DFT results

According to r²SCAN on r²SCAN+rVV10 geometries, a surface Si atom (bonded to 2 O and C, and to C of the adsorbate; 2.2 Å below the adsorbate-free surface's top heavy atom) beside reacted AlEt3 (split into C4H10Al (on O) and C2H5 (on Si)) on amorphous SiO2 with 4.1 Si-CH3 per nm² (coverage 0.69 per nm²) (remark: one small patch, and a learned potential made the glass; other products may be lower) has a Bader charge of Si (ground state) of 3.00 e and a Bader charge of Si (with the core hole, counting its charge) of 2.54 e.